Computed values

crystal & symmetry & system & method & remark & result \\
\hline
Rb2TeCl4I2 & I4/m & - & r2SCAN & - & hole mass (harmonic mean over directions) 1.380 m_e; shear modulus (Hill average) 4.68 GPa; Young's modulus (Hill average) 12.06 GPa; elastic constant C11 16.13 GPa; elastic constant C12 3.77 GPa \\
Cu3Sb & Pm-3m & - & PET-OMat-S (machine-learned potential) & - & bulk modulus 116 GPa \\
Pb2ZrSnO6 & Pmm2 & +1% (001) biaxial strain & WC & doubtful & hole mass (harmonic mean over directions) 1.748 m_e \\
SO2Cl2 & Fdd2 & - & HSE06+D3 & - & lattice constant a 10.60 Å; lattice constant b 15.43 Å; lattice constant c 5.455 Å; density 2.010 g/cm³; mean distance to the nearest neighbour 1.639 Å; shortest distance from O to its first shell of neighbours 1.408 Å \\
Ta3WFe2 & P4/mmm & - & TM & - & net magnetic moment 0.24 μB per atom \\
Sc2GeSe & Pmmn & - & r2SCAN & - & density of states within about 0.4 eV of the Fermi level 0.190 states/eV per atom \\
Na2Cd2GeSn & P-6m2 & - & HSE06 & - & theoretical band gap 0.00 eV \\
AgAlTiSe4 & I-4 & on the lattice of AgAlSnSe4 & r2SCAN & - & mean electron effective mass 1.06 electron masses \\
ScIn3Se4Te2 & Cm & keeping the ScSb3Se4Te2 lattice & r²SCAN+D3(BJ) & - & hole mass (harmonic mean over directions) 0.262 m_e \\
Zr3Ti2VCu2 & C2 & - & PET-OMat-S (machine-learned potential) & - & lowest optical phonon at the zone centre (negative if imaginary) 82.01 cm⁻¹ \\
Mg2ZrMoN4 & P2/m & - & r2SCAN & - & density 5.712 g/cm³; mean distance to the nearest neighbour 2.173 Å; lattice constant a 5.357 Å; lattice constant b 3.075 Å; lattice constant c 5.449 Å; β of the conventional cell 109.1 ° \\
Hf2Fe2RhPdAl2 & P-4m2 & - & HSE12s & doubtful: the run may have ended in a false, metastable or unconverged electronic or spin state & net magnetic moment 0.12 μB per atom \\
VPt4SSe9 & P3m1 & - & HSE12s & - & net magnetic moment 0.10 μB per atom \\
Sr2Ag2NiO2Se2 & I4/mmm & - & PBEsol+U & - & density of states within about 0.2 eV of the Fermi level 0.015 states/eV per atom; largest spin moment on one atom 1.755 μB \\
Sn2Ge5Te7 & R-3m & uniaxially strained by +2% along [0001] & HSE06 & doubtful: so small a gap may close between the k-points & theoretical band gap 0.07 eV \\
MoCo3NiSi7 & Pmm2 & - & MS2 & - & theoretical band gap 0.00 eV \\